With PBEsol, we obtain for Ag3TaSSe3 (space group R3m) a mean electron mass of 0.45 electron masses.

With PBEsol, we obtain for trigonal Be3Hg2Zn3S8 (beryllium mercury zinc sulfide) (space group P3m1, No. 156) a mean electron mass of 0.20 electron masses.

Calculations on triclinic C18H12As4 (space group P-1, No. 2) with BEEF-vdW (remark: doubtful: the cells may differ in a second way, such as a distortion that only some of them made, so their differences needn't come from the stated change) yield a mean electron mass of 0.75 electron masses.

Calculations on orthorhombic Pb2GeTe3 (space group Immm, No. 71) with SOGGA (remark: doubtful: the gap is so narrow that the bands may be inverted) yield a mean electron mass of 0.11 electron masses.

With PBEsol, we obtain for rhombohedral PbTaNbV2O11 (space group R3m, No. 160) (-2% biaxial strain in the (0001) plane) a mean electron mass of 0.84 electron masses.

Calculations on orthorhombic MgAl2Se4 (magnesium aluminum selenide) (space group Aem2, No. 39) with TPSS yield a mean electron mass of 0.29 electron masses.

With r²SCAN, we obtain for LiAgWO4 (space group I-4) a mean electron mass of 0.72 electron masses.

Calculations on Al6AsP5 (space group Cm) (+2% uniaxial strain along [001]) with LAK yield a mean electron mass of 0.35 electron masses.

With AM05, we obtain for rhombohedral Cs3K2AgSb2 (cesium potassium silver antimonide) (space group R-3m, No. 166) (-1.2% biaxial strain in the (10-10) plane) a mean electron mass of 0.17 electron masses.

Calculations on triclinic C2H7N3O2 (space group P-1, No. 2) (at 4 GPa) with rVV10 yield a mean electron mass of 2.92 electron masses.

With vdW-DF-cx, we obtain for C13H16Ru (space group P212121) a mean electron mass of 4.45 electron masses.

With PBEsol, we obtain for Rb2MoOCl5 (space group I4mm) (remark: doubtful) a mean electron mass of 1.68 electron masses.

With r²SCAN+D4, we obtain for monoclinic C5H8N4O4 (space group Cc, No. 9) a mean electron mass of 4.08 electron masses.

Calculations on PbSnMgSe3 (space group Imm2) with r²SCAN yield a mean electron mass of 0.22 electron masses.

With TASK, we obtain for trigonal ordered LiTaSe1.5S0.5 (space group P3m1, No. 156) a mean electron mass of 0.49 electron masses.

Calculations on monoclinic ordered Sn1.5Si1.5N4 (space group C2, No. 5) with TASK yield a mean electron mass of 0.31 electron masses.